Task: estimate the LAK ΔSCF on r²SCAN geometries result for an In atom (with a share of the trapped electrons; neighbours O at 2.14, 2.22, 2.24, 2.41 and 2.47 Å; nearest metal Zn at 2.61 Å; 2.01 Å from the defect) at an O vacancy holding one H (charge -1; as H on metal; the missing O was bonded to 3 In and 1 Zn; nearest metals Zn at 1.7 Å, In at 2.0 Å, In at 2.3 Å, In at 2.3 Å and Zn at 3.0 Å) in glassy InGaZnO$_{4}$ (remark: not checked against measurements; a learned potential made the glass; it may ionize in a larger cell; metals trap two of the electrons, and in HSE06 such forms are almost never as stable as charge +1; without the cell's charged background, about 0.2 eV higher per unit of positive charge).
Answer: core-level In 3d binding-energy shift (relative to its element's mean in the defect-free film) -0.78 eV